Computed values

Within PBEsol, with HSE06's band energies, InAl₂Sb₃ in Cmc2₁ is found to have an acoustic-phonon share of the inverse hole mobility 1/μh (nearest 5%) of 10 %, a hole momentum relaxation time of 160 fs, a mobility of holes along the most favourable axis, computed using full matrix elements of 1100 cm²/Vs, a magnitude of the Seebeck coefficient at a hole concentration of 10¹⁸ cm⁻³ in that model of 300 μV K⁻¹, a density of states effective mass m*d of holes from HSE06 bands of 0.30 mₑ and a hole mobility weighted by the density-of-states effective mass to the power 3/2 of 140 cm²/Vs.